Simulation summary

1. bare Pd(111), surface Pd atom (bonded to 9 Pd, and to Ga of the adsorbate; level with the adsorbate-free surface's top heavy atom; one of 3 alike) beside reacted GaMe3 (split into CH3Ga (on Pd) and 2 × CH3 (on Pd)), coverage 0.95 per nm²: r2SCAN+rVV10 (remark: other products may be lower) shortest Pd-Pd bond distance 2.72 Å, longest Pd-Pd bond distance 2.82 Å, Pd–Ga bond length to the adsorbate 2.43 Å